Simulation summary

1. elementary step Mo(C6H6)* → Mo* + C6H6* over the (110) facet of molybdenum with oxygen preadsorbed at 10.7 atoms nm⁻², slab area 1.12 × 10⁻¹⁴ cm² per cell: optB88-vdW//rev-vdW-DF2 (remark: the same calculation in rev-vdW-DF2 missed its lab check on clean surfaces' barriers; the layer has a lower arrangement that the search missed; only an estimate, as no saddle converged) activation energy from the adsorbed reactant 2.03 eV
2. loss of one H atom from adsorbed CH2CH to the Ni(111) surface, leaving C2H2* and H*: rev-vdW-DF2 (remark: this method missed its lab check) activation energy from the adsorbed reactant 0.25 eV
3. bond scission in C2H5* yielding CH3CH* + H* on hexagonal MoSi2(10-11) terminated by Si atoms: RPBE//rev-vdW-DF2 activation energy from the adsorbed reactant 1.02 eV
4. surface reaction chain-C6(ads) → CCCCC(ads) + C(ads) on the Si-terminated (10-12) surface of TaSi2, chain-C6: a chain of bare carbon atoms: optB88-vdW//rev-vdW-DF2 (remark: the same calculation in rev-vdW-DF2 missed its lab check; the surface itself rearranges) activation energy from the adsorbed reactant 1.91 eV
5. reaction HCl* → Cl* + H* on Si-terminated CoSi2(111) precovered with 8.1 Cl per nm², slab area 1.12 × 10⁻¹⁴ cm² per cell: r2SCAN+rVV10//rev-vdW-DF2 (remark: the same calculation in rev-vdW-DF2 missed its lab check on clean surfaces' barriers; the surface itself rearranges; the barrier may be too high, as the path starts above the reactants' lowest state) activation energy from the adsorbed reactant 1.83 eV, reverse E_a relative to isolated adsorbed products 1.43 eV
6. reaction Co(acac)2* → Co(acac)* + acac* on Al/Co-terminated CoAl(110) precovered with 5.0 CH3 per nm², 1.6 nm² cell, acac: acetylacetonate: optB88-vdW//rev-vdW-DF2 (remark: the same calculation in rev-vdW-DF2 missed its lab check on clean surfaces' barriers; the layer rearranges into a higher form than its reference, and a lower one may exist; getting through the layer probably has a higher barrier; only an estimate, as no saddle converged) activation energy from the adsorbed reactant 0.25 eV, saddle-point energy with respect to the gaseous reactant -1.10 eV
7. SiFI3(ads) → SiFI2(ads) + I(ads) on NiSi(111) with mixed Ni/Si termination: r2SCAN+rVV10//rev-vdW-DF2 (remark: the same calculation in rev-vdW-DF2 missed its lab check) activation energy from the adsorbed reactant 0.24 eV, saddle-point energy with respect to the gaseous reactant -0.53 eV
8. reaction cyclo[CH2CH2CH2CHCHCH]* → chd* + H* on Mo/N-terminated β-Mo2N(001), chd: 1,3-cyclohexadiene: rev-vdW-DF2 (remark: this method missed its lab check) activation energy from the adsorbed reactant 0.40 eV
9. reaction IrO(hfac)* → Ir(hfac)* + O* on Ir(111), hfac: hexafluoroacetylacetonate: optB88-vdW//rev-vdW-DF2 (remark: the same calculation in rev-vdW-DF2 missed its lab check) activation energy from the adsorbed reactant 0.63 eV
10. reaction SiH3SiH* → SiH3* + SiH* on Si/Ti-terminated C54-TiSi2(131) (axes a < b < c): r2SCAN+rVV10//rev-vdW-DF2 (remark: the same calculation in rev-vdW-DF2 missed its lab check; an adsorbate has partly split) activation energy from the adsorbed reactant 0.09 eV
11. *BHOCH(CH2N(CH3)2)(CH3) → *dmap + *BH step on copper (111), dmap: 1-dimethylamino-2-propoxide: rev-vdW-DF2 (remark: this method missed its lab check) activation energy from the adsorbed reactant 1.54 eV
12. splitting of Al(CH3)Cl* into co-products AlCl* and CH3* on the (110) face of tungsten: RPBE//rev-vdW-DF2 (remark: a bond is so stretched that an adsorbate may be little more than its pieces; the barrier may be far too high, as the path may not begin at the reactant's lowest pose) activation energy from the adsorbed reactant 0.48 eV
13. the reaction (CH3)3CNH2* → (CH3)3CNH* + H* on Si-terminated Mo5Si3(110): r2SCAN+rVV10//rev-vdW-DF2 (remark: the same calculation in rev-vdW-DF2 missed its lab check) activation energy from the adsorbed reactant 0.79 eV, saddle-point energy with respect to the gaseous reactant -0.33 eV
14. loss of one H atom from adsorbed SiH2CH3 to the Ru(0001) surface, leaving SiHCH3* and H*: r2SCAN+rVV10//rev-vdW-DF2 (remark: the same calculation in rev-vdW-DF2 missed its lab check; a bond is so stretched that an adsorbate may be little more than its pieces) activation energy from the adsorbed reactant 0.18 eV
15. the reaction SiHF* → SiH* + F* on Rh(211): r2SCAN+rVV10//rev-vdW-DF2 (remark: the same calculation in rev-vdW-DF2 missed its lab check; the slab's lower magnetic state isn't used) activation energy from the adsorbed reactant 1.30 eV
16. the reaction Cu(iPr-amd)* → Cu* + iPr-amd* on Al-terminated θ-CuAl2(001) precovered with 15.9 Al per nm², 1.83 nm² cell, iPr-amd: N,N'-diisopropylacetamidinate: optB88-vdW//rev-vdW-DF2 (remark: the same calculation in rev-vdW-DF2 missed its lab check on clean surfaces' barriers; the barrier may be too high, as the path starts above the reactants' lowest state; the saddle has no imaginary mode on a rigid slab) activation energy from the adsorbed reactant 0.36 eV, saddle-point energy with respect to the gaseous reactant -4.34 eV, transition-state destabilization relative to the clean surface, both energies referenced to the gas (positive = less stable) -0.48 eV
17. elementary step CH3CHO* → CH3CO* + H* on the Si-terminated (011) surface of IrSi (axes b < a < c): optB88-vdW//rev-vdW-DF2 (remark: the same calculation in rev-vdW-DF2 missed its lab check) activation energy from the adsorbed reactant 0.60 eV, saddle-point energy with respect to the gaseous reactant -1.04 eV
18. dissociation step *AlH(CH3)2Cl → *AlH(CH3)Cl + *CH3 on the (110) facet of RhAl terminated by both Al and Rh: rev-vdW-DF2 (remark: this method missed its lab check; a bond is so stretched that an adsorbate may be little more than its pieces; only an estimate, as no saddle converged; the top lies below the separated reactants or products) activation energy from the adsorbed reactant -0.01 eV
19. surface reaction Ta(NH3)Br4* → TaBr4* + NH3* on the N termination of ε-phase TaN(10-11): r2SCAN+rVV10//rev-vdW-DF2 (remark: the same calculation in rev-vdW-DF2 missed its lab check) activation energy from the adsorbed reactant 1.38 eV
20. cyclo[CH(CH2CH3)CH2CH2CH2CH2]* → cyclo[C(CH2CH3)CH2CH2CH2CH2]* + H* on Ni-terminated δ-Ni2Si(100) (axes b < a < c): r2SCAN+rVV10//rev-vdW-DF2 (remark: the same calculation in rev-vdW-DF2 missed its lab check) activation energy from the adsorbed reactant 0.86 eV, saddle-point energy with respect to the gaseous reactant -0.19 eV
21. the reaction SiClI* → SiCl* + I* on Si-terminated MnP-type RhSi(011) (axes b < a < c): r2SCAN+rVV10//rev-vdW-DF2 (remark: the same calculation in rev-vdW-DF2 missed its lab check) activation energy from the adsorbed reactant 0.36 eV
22. the reaction AlH3Br* → AlH2Br* + H* on Al/Sc-terminated Al3Sc(111): rev-vdW-DF2 (remark: this method missed its lab check; the saddle has no imaginary mode on a rigid slab; the saddle is mainly another motion than the bond's breaking) activation energy from the adsorbed reactant 0.01 eV
23. dissociation step *COOH → *CO + *OH on the (100) facet of TiN terminated by both N and Ti: RPBE//rev-vdW-DF2 (remark: the saddle is mainly another motion than the bond's breaking) activation energy from the adsorbed reactant 0.44 eV
24. dissociation of adsorbed cyclo[C(CHCH)CHCHCHCH] into cyclo[C(CHC)CHCHCHCH]* and H* on Co(0001): r2SCAN+rVV10//rev-vdW-DF2 (remark: the same calculation in rev-vdW-DF2 missed its lab check; its magnetic state may differ from rev-vdW-DF2's) activation energy from the adsorbed reactant 0.62 eV